DFT results

Within ωB97M-V//r2SCAN+rVV10, the reaction OH* + ethanedithiol → C2H5S2* + H2O (ethanedithiol = 1,2-ethanedithiol) on methylated amorphous SiO2 with 2.8 Si-CH3/nm² and 1.4 OH/nm² (model of SiOCH) (A = 1.45 nm² per cell) (remark: r2SCAN+rVV10 missed its lab check on barriers; a lower path may exist; one patch of a glass that a learned potential made; the slab may have a lower form) is found to have a ΔE‡ (from the adsorbed state) of 1.90 eV and a TS energy relative to separated reactants of 1.08 eV.
Within DFT (LDA), antipolar orthorhombic (Pbca) HfO2 (clamped to the polar phase's (011) plane at +1% biaxial strain, in its own lowest orientation) (remark: not checked against measurements) is found to have an energy referenced to the polar Pca21 film of -14.7 meV per formula unit.
Within transition-state theory on HSE06-D3(BJ)//r2SCAN+rVV10 with a ωB97M-V cluster correction, the reaction Si3H8(g) → SiH(SiH3)2* + H* (dissociative adsorption) at two bonded surface atoms (bare Ge and bare Ge) on otherwise H-terminated Ge(110) (A = 1.36 nm² per surface cell) (remark: r2SCAN+rVV10 missed its lab check on barriers) is found to have a log10(rate/s⁻¹) per free site from the gas at 1 Torr, 300 °C of -1.9, a log10(rate/s⁻¹) per free site from the gas at 1 Torr, 400 °C of -1.5, a log10(rate/s⁻¹) per free site from the gas at 1 Torr, 500 °C of -1.3, a log10 of the surface reaction rate constant in s⁻¹, starting from the adsorbed state, at 300 °C of 4.5, a log10 of the surface reaction rate constant in s⁻¹, starting from the adsorbed state, at 400 °C of 5.6 and a log10 of the surface reaction rate constant in s⁻¹, starting from the adsorbed state, at 500 °C of 6.4.
An O–Ge defect pair (O_C–Ge_Si) in 4H-carborundum (4H host, C1-symmetric defect of net charge 0) was studied in RPBE at r2SCAN's lattice, where its average distance between the defect O atom and 2 neighboring Si atoms equals 1.703 angstrom.
Within PBE0-D3(BJ), the gas-phase reaction Sb(NMe2)3 → Sb(NMe2)2 + NMe2 is found to have a reactant Sb-N distance to the leaving group of 2.039 angstrom, a Σ(Wiberg-Mayer bond orders) to the leaving ligand of 0.80, a k_rel (relaxed force constant) of the bond undergoing dissociation of 249 N/m, a net charge on the dissociating ligand in the undissociated reactant from Bader analysis of -0.53 e and a De to unrelaxed fragments of 254 kJ/mol.
Within HSE06-D3(BJ)//r2SCAN+rVV10, the etch step (*Si)2(*SiF)SiF + HF(g) → (*Si)2SiF2 + *SiHF (HF breaking the Si-Si dimer bond; doped with As; As in place of a subsurface Si, two bonds from the site) on fluorine-passivated Si(100)-2×1 surface with one fluorine atom on each dimer atom (simulation cell of 1.18 nm²) (remark: a state is metallic, and so sensitive to the k-mesh; for very heavy doping, and the dopant's effect is uncertain by about 0.1 eV; its electronic state is in doubt; its k-points omit Γ, so the gap may be too wide) is found to have a theoretical post-reaction thin-slab bandgap (products adsorbed, surface states included) of 0.00 eV.
the gas-phase dissociative ionization e⁻ + BH2Ph → BHPh + H⁺ + 2 e⁻ was studied in PBE0-D3(BJ)//ωB97X-D3(BJ) (remark: not checked against measurements), where its thermochemical onset at 0 K equals 17.96 eV.
Within transition-state theory on r2SCAN+rVV10 (no better than guessing on published processes), the initial uptake of (1-ethyl-1,4-cyclohexadiene)(ethylbenzene)ruthenium after the inhibitor 3-hexyne (100 Pa; a full layer wherever it stays) on bare TiN(100) versus amorphous SiO2 with 4.1 OH per nm² (precursor at 10 Pa) (remark: this method missed its lab check on sticking probabilities; first steps on ideal surfaces, not a film's selectivity; one patch of a glass that a learned potential made; the limits are for a further step that takes 1 s or no time; the reference surface relaxed to a lower form; the slab has a lower form; this approach missed its lab check on selectivity; uptake on SiO2 is rough; uptake on TiN(100) may be too low) is found to have a lower-bound estimate of the decadic logarithm of the uptake-rate ratio of TiN(100) to SiO2 at 150 °C of -43.9, a lower-bound estimate of the decadic logarithm of the uptake-rate ratio of TiN(100) to SiO2 at 250 °C of -36.2, a lower-bound estimate of the decadic logarithm of the uptake-rate ratio of TiN(100) to SiO2 at 350 °C of -30.5, an upper limit of log10 of the uptake rate on TiN(100) over that on SiO2 at 150 °C of -39.5, an upper limit of log10 of the uptake rate on TiN(100) over that on SiO2 at 250 °C of -29.0 and an upper limit of log10 of the uptake rate on TiN(100) over that on SiO2 at 350 °C of -22.9.
an adlayer of CO on Si-terminated Mo5Si3(110) (1.01 nm² cell) was studied in rev-vdW-DF2 (remark: not checked against measurements), where its average adsorption energy per adsorbate at a coverage of 1.0 nm⁻² (negative if bound) equals -1.63 eV, its average adsorption energy per adsorbate at a coverage of 4.0 nm⁻² (negative if bound) equals -1.47 eV, its average adsorption energy per adsorbate at a coverage of 5.0 nm⁻² (negative if bound) equals -1.36 eV, its average adsorption energy per adsorbate at a coverage of 6.0 nm⁻² (negative if bound) equals -1.28 eV, its average adsorption energy per adsorbate at a coverage of 8.0 nm⁻² (negative if bound) equals -1.15 eV and its average adsorption energy per adsorbate at a coverage of 9.9 nm⁻² (negative if bound) equals -1.02 eV.
Within r2SCAN+rVV10, the reaction C3H9Si* + H2 → C3H10Si + H* at a full inhibitor layer of (dimethylamino)trimethylsilane (bound by SiMe3(NMe2) + H* → SiC3H9* + C2H7N; 3.0 per nm²) on hydroxylated m-ZrO2(-111) with 4.5 bridging OH/nm² (A = 1.33 nm² per cell) (remark: this method missed its lab check on layers' densities and losses) is found to have a ΔE‡ (from the adsorbed state) of 2.08 eV, a TS energy relative to separated reactants of 2.05 eV, a reaction energy with the products still adsorbed, referenced to the separated reactants of 0.92 eV, an E(separated products) − E(separated reactants) of 1.57 eV and a desorption energy of the gaseous by-product of 0.65 eV.
the gas-phase reaction BCl3(PMe3) → BCl3 + PMe3 was studied in ωB97M(2)//PBE0-D3(BJ) (remark: this method missed its lab check), where its BDE at 298 K equals 121.2 kJ/mol.
Within LAK on r2SCAN geometries, an O atom (bonded to 2 In and 2 Zn at 2.07 to 2.18 Å) in amorphous InGaZnO_x (In/Ga/Zn molar ratio 2/1/1) (quenched sample no. 5, free of defects) (remark: such values missed their lab check; a learned potential made the glass) is found to have an electric quadrupole coupling constant C_Q of the O-17 nucleus of -3.20 MHz.